Calculated properties

| formula | case | method | remark | reaction energy ΔE$_r$ per molecule inserted into the monolayer (from 2.04 to 2.56 molecules/nm², negative if downhill) [eV] | reaction energy ΔE$_r$ per molecule inserted into the monolayer (from 2.56 to 3.41 molecules/nm², negative if downhill) [eV] |
|---|---|---|---|---|---|
| (0001)-oriented α-Al$_2$O$_3$ with a hydroxylated surface (15.3 bridging OH sites/nm²) | ordered monolayer of the aminosilane C15H36N2Si (O-H* + R-SiMe2(NMe2) → O-SiMe2R* + HNMe2, R = 11-aminoundecyl) | r2SCAN+rVV10 on rev-vdW-DF2 geometries | not checked against measurements; a small difference, which magnifies errors | -0.6 | 2.2 |